Simulation summary

Si(100)-(2×1), with one Cl on each dimer atom, etch step (*Ge)2SiCl2 + Cl2(g) → (*Ge)SiCl3 + *GeCl (Cl2 breaking the Si-Ge back bond; once the site has reacted with 1 Cl2; Ge in place of three of the site's Si neighbours), 1.18 nm² cell / transition-state theory on HSE06-D3(BJ)//r2SCAN+rVV10 (remark: r2SCAN+rVV10 missed its lab check on barriers; a lower path may exist; includes the strain of a crowded layer) / log10 of the rate of passing over the activation barrier in s⁻¹ per available site, gas reactant at 1 Torr, 25 °C -6.1 / log10 of the rate of passing over the activation barrier in s⁻¹ per available site, gas reactant at 1 Torr, 250 °C -2.5 / log10 of the rate of passing over the activation barrier in s⁻¹ per available site, gas reactant at 1 Torr, 600 °C -0.4 / base-10 logarithm of the forward rate constant in s⁻¹ at 25 °C, with the adsorbed state as the initial state 0.3 / base-10 logarithm of the forward rate constant in s⁻¹ at 250 °C, with the adsorbed state as the initial state 5.2